A neutral N vacancy defect (VN) (site 6 of 6) in Sc3In2AlN6 (space group Pm) (supercell size: 48 atoms, reference: pure elements) was studied in r2SCAN+D3(BJ), where its formation energy equals 2.56 eV.
CmCd3O4 (space group Pm-3m) was studied in PBEsol (remark: doubtful), where its density of states N(E) averaged over approximately EF ± 0.4 eV equals 0.404 states/eV per atom and its spin polarization around the Fermi energy equals -72.28 %.
Within mBJ, Co substituting for Cu in CaCu2O2 (space group I41/amd) (12.5% Co) is found to have a net μ_spin per cell of 2 μB and a maximum spin magnetic moment on a single atom of 1.940 μB.
A (1 1 0) slab of SrIn2I4 (space group C2/m) (slab thickness = 13.3 Å) was studied in r2SCAN-L (remark: doubtful: it includes the strain energy of another functional's geometry), where its surface energy per unit area equals 0.16 J/m^2.
P substituting for Te (site 1 of 4) in GeSc2Te4 (space group R3m) (6.25% P) was studied in r2SCAN+rVV10, where its density of states N(E) averaged over approximately EF ± 0.4 eV equals 0.225 states/eV per atom.
Within r2SCAN+D3(BJ), Ti3VAl2N2 (space group P3m1) is found to have an enthalpy of formation of -1.22 eV per atom.
Within PBEsol+D3(BJ), CaCdC4N4S4 (space group C2) is found to have an enthalpy of formation of -0.19 eV per atom.
A (1 0 0) slab of CsRbOsO4 (space group I-4) (slab thickness = 6.6 Å) was studied in mBEEF (remark: doubtful: it includes the strain energy of another functional's geometry), where its surface energy per unit area equals 0.17 J/m^2.
Sn substituting for In (site 1 of 2) in In2Al4P5As (space group P3m1) (12.5% Sn) was studied in PBEsol (remark: doubtful: the moment doesn't fit the electron count, so bands are partly filled on this k-mesh), where its net μ_spin per cell equals 0.702 μB and its maximum spin magnetic moment on a single atom equals 0.062 μB.
Within PBEsol+DMFT, ZrCrAlC (space group P-6m2) is found to have a maximum long-time d-shell magnetic moment in the paramagnetic phase of 0.758 μB, a maximum equal-time d-shell moment of 2.090 μB and an effective mass enhancement of 1.432.
Within LDA, Ba3Zn2Ge2 (space group Immm) is found to have a density of states N(E) averaged over approximately EF ± 0.4 eV of 0.603 states/eV per atom.
AgIn6Bi (space group P4/mmm) was studied in HSE06, where its calculated E_gap equals 0.00 eV.
Within MGGAC, Ga2PBi (space group I-42d) is found to have a calculated E_gap of 1.05 eV.
Within r2SCAN, Te substituting for Se (TeSe) in NiAs-type titanium(II) selenide (1 in every 18 substituted) is found to have an energy of substitution of 1.34 eV.
Within BEEF-vdW, a (1 0 0) slab of Ti2Ru (space group I4/mmm) (slab thickness = 7.6 Å) is found to have a density of states N(E) averaged over approximately EF ± 0.2 eV of 1.045 states/eV per atom.
A neutral O vacancy in Ba2RuAlO6 (space group Fm-3m) (30-atom cell, from the pure elements) was studied in SevenNet-l3i5 (machine-learned potential) (remark: not the ground state), where its formation energy equals 2.97 eV.
Within r2SCAN, SrCa4MgO6 (space group C2/m) is found to have a volume per atom of 13.7 A^3/atom.
The (100) surface of Mg2Cd3Te5 (space group C2) (5.1 Å film) was studied in r2SCAN, where its surface energy per unit area equals 0.47 J/m^2.
A neutral Ge-on-Zn antisite (GeZn) (5-fold site) in Sr2Zn3Ga4Ge (space group P-4m2) (simulation box of 30 atoms) was studied in PBEsol, where its density of states N(E) averaged over approximately EF ± 0.4 eV equals 0.306 states/eV per atom.
Within PET-OMAD-S (machine-learned potential), a (3 1 1) slab of L12 ScRh3 (slab thickness = 3.5 Å) is found to have a surface energy per unit area of 2.32 J/m^2.
A neutral Ta-on-Co antisite (next to 2 Co, 2 Ir, 6 Ru and 2 Ta) in TaRu3IrCo3 (space group P-4m2) (32-atom cell, from the pure elements) was studied in LDA (remark: doubtful: it includes the strain energy of another functional's geometry), where its formation energy equals -0.61 eV.
Within r2SCAN+D3(BJ)-ATM+SOC, a (0 1 0) slab of Ag3Cu4 (space group Cm) (slab thickness = 6.9 Å) is found to have a density of states N(E) averaged over approximately EF ± 0.2 eV of 0.302 states/eV per atom.
Within r2SCAN, the (110) surface of La4YIn5 (space group P4/mmm) (8.1 Å film) (remark: doubtful: the cell's symmetry or starting geometry may have kept it from a lower structure) is found to have a density of states N(E) averaged over approximately EF ± 0.2 eV of 1.260 states/eV per atom.
A neutral Ga-on-Zn antisite (GaZn) (4-fold site) in Ba2Pd4Zn3Ga (space group P-4m2) (supercell size: 30 atoms, reference: pure elements) was studied in r2SCAN, where its formation energy equals -0.26 eV.